Calculated properties

PBEsol ΔSCF on r2SCAN geometries gives zirconium incorporated on the hafnium sublattice paired with magnesium incorporated on the hafnium sublattice (ZrHf–MgHf) in monoclinic HfO2 (charge 0, atom: Mg with 7 O at 2.03 to 2.33 Å, part of the defect) (remark: such values missed their lab check, which had only other elements; the frozen core may make Mg's shifts 10 to 20% too large) a Mg 2p core-level shift with respect to Mg_Hf in the -2 charge state of 0.57 eV.